Within PBEsol, tetragonal CaAl2S4 (space group No. 82) is found to have a magnetic moment of 0.00 μB per atom.

Within r2SCAN, orthorhombic PbBeO2 (space group No. 20) is found to have a magnetic moment of 0.00 μB per atom.